{"compound": "TiMoSe4", "space_group": "P-6m2, hexagonal", "system": "Sc at the Mo position (Sc_Mo), 1 of 4 replaced", "method": "DFT-LDA", "electronic density of states near the Fermi level (within about 0.4 eV) [states/eV per atom]": 0.568}
{"compound": "TiCrB4", "space_group": "P6/mmm, hexagonal", "system": "Hf at the Ti position (Hf_Ti), 1 of 4 replaced", "method": "DFT (PBEsol)", "electronic density of states near the Fermi level (within about 0.4 eV) [states/eV per atom]": 0.490, "spin polarization near the Fermi level [%]": 38.19, "total magnetization of the cell [Bohr magnetons]": 4.612, "largest atomic spin magnetic moment [Bohr magnetons]": 1.170}
{"compound": "TaReSi4", "space_group": "P-1", "method": "DFT (PBE)", "electronic density of states near the Fermi level (within about 0.4 eV) [states/eV per atom]": 0.214}
{"compound": "HfZr4C2N3", "space_group": "Cm, monoclinic", "system": "neutral Zr vacancy (V_Zr) (site 1 of 4), cell size N_atoms = 30", "method": "DFT (r2SCAN)", "electronic density of states near the Fermi level (within about 0.4 eV) [states/eV per atom]": 0.206}
{"compound": "TiVSi4", "space_group": "P21/m, monoclinic", "system": "Cr at the vanadium position (Cr_V), 1 of 4 replaced", "method": "DFT (r2SCAN)", "electronic density of states near the Fermi level (within about 0.4 eV) [states/eV per atom]": 0.375, "spin polarization near the Fermi level [%]": 6.34, "total magnetization of the cell [Bohr magnetons]": 2.831, "largest atomic spin magnetic moment [Bohr magnetons]": 2.249}
{"compound": "TiNb", "space_group": "Cmmm, orthorhombic", "system": "neutral Ti antisite on the Nb site (Ti_Nb), cell size N_atoms = 32", "method": "DFT (PBE)", "electronic density of states near the Fermi level (within about 0.4 eV) [states/eV per atom]": 1.729}
{"compound": "TiNiSi4", "space_group": "P4/mmm, tetragonal", "system": "Cu at the Ni position (Cu_Ni), 1 of 4 replaced", "method": "DFT (PBEsol)", "electronic density of states near the Fermi level (within about 0.4 eV) [states/eV per atom]": 0.304}
{"compound": "CoNi2Si6", "space_group": "Fmmm", "method": "DFT-LDA", "electronic density of states near the Fermi level (within about 0.4 eV) [states/eV per atom]": 0.165}
{"compound": "Hf3SSe4Te", "space_group": "P3m1, trigonal", "system": "neutral Se vacancy (V_Se) (site 2 of 4), cell size N_atoms = 36", "method": "r²SCAN+D3(BJ)-ATM+SOC", "electronic density of states near the Fermi level (within about 0.4 eV) [states/eV per atom]": 0.255}
{"compound": "Nb2Cd3P4", "space_group": "P-43m, cubic", "method": "DFT (PBEsol)", "electronic density of states near the Fermi level (within about 0.4 eV) [states/eV per atom]": 0.562}
{"compound": "SnSi4C3Ge2", "space_group": "Cm, monoclinic", "system": "B at the C position (B_C) (site 1 of 3), 11.1% B-doped", "method": "DFT (r2SCAN)", "electronic density of states near the Fermi level (within about 0.4 eV) [states/eV per atom]": 0.159}
{"compound": "Hf3TaWC5", "space_group": "Imm2, orthorhombic", "method": "RPBE", "electronic density of states near the Fermi level (within about 0.4 eV) [states/eV per atom]": 0.290}